Simulation summary

CuBS2 (I-42d); r2SCAN+rVV10; theoretical density 4.13 g/cm3; energy relative to the most stable decomposition products -30 meV/atom
KNa$_{2}$CuO$_{2}$ (I4/mmm); r2SCAN+rVV10; calculated band gap 2.09 eV
V2Si2O9 (P3m1); r2SCAN meta-GGA; net spin moment 0.00 μ_B/atom
La2O2Se (I4/mmm); HSE06 hybrid DFT; calculated smallest valence-to-conduction band separation at the same k-point 3.57 eV